r²SCAN run on cubic Sb (Fm-3m), spin polarisation off finished: mass density = 7.44 g/cm3, cohesive energy (E_coh) = 2.07 eV/atom, N(E_F) = 0.683 per eV per atom; vs measured: Sb (R-3m): cohesive energy = 62 kcal/mol (heat of sublimation); Sb (grey, R-3m): density = 6.68 g/cm³ (293 K)
LDA run on orthorhombic Zr3ZnO (Cmcm) finished: bulk elastic modulus = 154 GPa